Simulation summary

* bare Cu(100), ordered monolayer of the carboxylic acid C7H6O2 (R-COOH → RCOO* + ½ H2, R = phenyl), 5.26 molecules per nm², 2 per cell: BEEF-vdW on rev-vdW-DF2 geometries (remark: this kind of calculation missed its lab check; such changes were mostly too negative) change in work function after coating (Δφ) -1.12 eV
* bare RuAl(110), surface Al atom (bonded to 6 Ru and 3 Al, and to F of the adsorbate; level with the adsorbate-free surface's top heavy atom) beside reacted ClF3 (split into Cl (on Al and Ru), F (on Al and Ru) and 2 × F (on Al)), coverage 1.00 per nm²: r²SCAN ΔSCF on r²SCAN+rVV10 geometries (remark: its lab check passed, but had no case like this; its calibration, in a metal, may not carry over; other products may be lower) binding energy E$_{b}$ of the aluminum 2p3/2 level with respect to the Fermi energy after calibration to one experimental line 72.28 eV
* crystalline HgI$_{2}$, molecular crystal, space group Cmc21, 2 formula units per primitive cell: rev-vdW-DF2 (remark: this method missed its lab check on differences between like compounds; probably too high, as the crystal has no thermal expansion or disorder) Δ$_{sub}$S at 298 K and 1 bar 148 J/(mol K)
* PH$_{3}$ on the Ru(0001) surface covered by one monolayer of H occupying fcc threefold hollows, molecularly adsorbed at 0.99 per nm²: r²SCAN+rVV10 shortest adsorbate–surface P–Ru distance 2.29 Å, largest change in P-H bond length on adsorption -0.008 Å
* pair of neutral Ba atoms in vacuum, lowest-energy state found, with respect to the isolated atoms: scalar-relativistic CCSD(T) (remark: not checked against measurements) two-body interaction energy at 2.8 Å separation 1.590 eV
* indium-doped wurtzite Al$_{0.67}$Sc$_{0.33}$N (16.7% of cation sites), fully relaxed, single Al$_{24}$Sc$_{16}$In$_{8}$N$_{48}$ SQS, single domain: PBEsol (remark: not checked against measurements) elastic constant C$_{11}$ 269 GPa, elastic constant C$_{12}$ 139 GPa, elastic constant C$_{13}$ 124 GPa, elastic constant C$_{33}$ 191 GPa, elastic constant C$_{44}$ 81 GPa
* AlMe3 adsorbed on aminated monoclinic HfO2(001), with 3.8 bridging NH2 and 3.8 bridging OH per nm², molecularly adsorbed at 0.95 per nm²: ωB97M-V//r²SCAN+rVV10 (remark: not checked against measurements; the surface is metastable, as it has a lower form) adsorption energy relative to half a TMA dimer in the gas phase -1.18 eV
* the gas-phase reaction GaH2(NHMe) → GaH + MeNH2: ωB97M-V//PBE0-D3(BJ) (remark: not checked against measurements) Δ‡H at 298 K (one step) 260.9 kJ/mol, Gibbs free energy of activation at 298 K and 1 bar (one step) 260 kJ/mol, Gibbs free energy of activation at 500 K and 1 bar (one step) 260 kJ/mol, Gibbs free energy of activation at 700 K and 1 bar (one step) 260 kJ/mol
* the gas-phase reaction V(tBu)4 → VH(tBu)3 + Me2C=CH2: PBE0-D3(BJ) absolute wavenumber of the transition state's imaginary normal mode 73 1/cm, breaking C-H bond length in the transition state 2.150 Å, breaking V-C bond length in the transition state 3.197 Å, transition-state V-H bond length (bond being formed) 1.624 Å
* W$_{80}$O$_{20}$ with an amorphous structure, melt-quenched, frozen ions: PBEsol + Kubo-Greenwood (remark: the same calculation in r2SCAN missed its lab check on glasses; a learned potential made the glass) ρ(T → 0) 165 micro-ohm cm
* reaction (Cp)* → CHCHCHCHCH* on Ni/Si-terminated NiSi(111): harmonic transition-state theory on rev-vdW-DF2 (remark: this method missed its lab check on barriers) lg(k$_{fwd}$/s⁻¹) at 200 °C -3.4, lg(k$_{fwd}$/s⁻¹) at 300 °C -0.5, lg(k$_{fwd}$/s⁻¹) at 400 °C 1.6, common logarithm of the rate constant of the back reaction in s⁻¹ at 300 °C 3.0
* amorphous 1:1:2 indium-gallium-zinc oxide, O atom (bonded to 4 Zn; 3.57 Å from the defect) at an O vacancy holding one H (charge -1; as H on metal; the missing O was bonded to 1 In, 1 Ga and 2 Zn; nearest metals In at 1.7 Å, In at 2.1 Å, Zn at 2.2 Å, Ga at 2.7 Å and Zn at 3.2 Å): HSE06 on r²SCAN geometries (remark: such values missed their lab check; a learned potential made the glass; metals trap two of the electrons, and in HSE06 such forms are almost never as stable as charge +1; includes a lasting rearrangement of the glass) ¹⁷O quadrupole coupling constant (C_Q) 5.56 MHz
* alpha-quartz silica (space group #154), iron incorporated on the silicon sublattice: DD-RSH-CAM (remark: this method missed its lab check on levels) FWHM at 300 K of the luminescence from electron capture by a centre of charge 0 0.94 eV
* diamond cubic Si (space group Fd-3m), interstitial Tc, net spin 1 μB at charge 0 and 2 μB at charge -1: r²SCAN ΔQ (0/-1) 0.39 amu^½ Å, maximum atomic displacement between charge states 0 and -1 0.02 Å
* the aqueous cleavage of the Si-O bond of SiF2-O in the ring SiF2O(SiH2O) (a cluster model of strained SiO2) by water, 3 further explicit waters, in pure water, associative path: B3LYP-D4/C-PCM (remark: this method missed its lab check; rough, as its top isn't a saddle) Gibbs free energy at 25 °C of the upper point relative to the lower point (points taken from the ωB97M-V barrier) 21.7 kJ/mol
* rutile SnO2 (space group P42/mnm), Si on Sn's site: HSE06 (remark: a charge may not be stable; the carriers may be the host's own) upper limit of the stable charge-state range 2 e
* wz-CoO(0001) with 5.7 bridging OH nm⁻², as a model of the native oxide on cobalt, butylphosphonic acid adsorbed, 1.40 nm² supercell: optB88-vdW//r²SCAN+rVV10 (remark: not checked against measurements; this method nearly closes the oxide's gap) molecular adsorption energy (negative if bound) -1.98 eV
* polar orthorhombic (Pca21) ZrO2 with Y on 12.5% of the cation sites, Ti on 6.25% of the cation sites and compensating vacancies on 3.12% of the O sites, stress-free, one quasi-random Zr26Y4Ti2O62 cell, lowest unconstrained path found for polarization reversal in 32 formula units: r²SCAN+rVV10 (remark: not checked against measurements; the polar phase is strongly distorted) activation barrier for ferroelectric switching 55.8 meV per formula unit
* titanium trialuminide (space group #139), vacancy-assisted tin migration, on the Al sublattice, in a pair with one Al vacancy: r²SCAN QTAIM charge of Sn in the ground-state configuration -1.49 e, m_Sn, lowest-energy state 0.0 Bohr magnetons, ΔV$_{rel}$ (ground state) 4.2 Å^3, nearest tin-aluminum separation in the lowest-energy state 2.75 Å, nearest tin-titanium separation in the lowest-energy state 2.86 Å
* vacancy-compensated Er-doped Pca2₁ Hf$_{0.5}$Zr$_{0.5}$O$_{2}$, Er on 6.25% of cation sites and vacancies on 1.56% of O sites, (001) thin film under +2% epitaxial strain, equal biaxial, one Hf$_{15}$Zr$_{15}$Er$_{2}$O$_{63}$ SQS supercell, single-domain, Cartesian 1 along the longest lattice vector of the polar cell, 3 along +P with fluorite as the zero of polarization: PBEsol (remark: not checked against measurements) effective piezoelectric coefficient d$_{33}$,f of a clamped film along the film normal -5.71 pm/V
* second intermediate in the aqueous cleavage of the Sb-O bond of Sb(OH)2-OSb(OH)2 (a cluster model of the native oxide of a III-V compound of Sb) by HF with H3O⁺, 3 further explicit waters, etchant at 1 mol/L, its parts already together, associative path; at this point: adduct: B3LYP-D4/C-PCM interatomic distance r(Sb-O) for the bond to the departing group 2.093 Å, antimony–fluorine distance in the new bond 2.112 Å, new bond–leaving group bond angle 85 degrees
* gas-phase electron-impact dissociative ionization e + CrO$_{2}$Cl$_{2}$ → CrO$_{2}$Cl⁺ + Cl + 2e: PBE0-D3(BJ)//ωB97X-D3(BJ) (remark: not checked against measurements) 0 K thermochemical threshold energy 13.63 eV
* (0001) face of beta-Si$_{3}$N$_{4}$ bearing 6.0 NH$_{2}$ and 6.0 NH species per square nanometre, N atom (in F4H2MoN; bonded to 2 H and Mo) of the adsorbed product of the step N-MoF5* + NH3 → N-MoF4(NH2)* + HF (earlier: MoF6 binds at N-H and loses F as HF), areal coverage of 0.67 per square nanometer: r²SCAN ΔSCF on r²SCAN+rVV10 geometries (remark: not checked against measurements; the product may have lower forms) initial-state part of BE(N 1s) − BE(1s of N bonded to 3 H in NH$_{3}$ gas) -0.49 eV
* amorphous In-Ga-Zn oxide (In:Ga:Zn = 4:2:3), In atom (bonded to 6 O at 2.12 to 2.31 Å), defect-free, quenched sample 3: r²SCAN (remark: such values missed their lab check, which had only other elements; a learned potential made the glass) ¹¹⁵In NQCC (C_Q) 111 MHz, EFG tensor asymmetry 0.20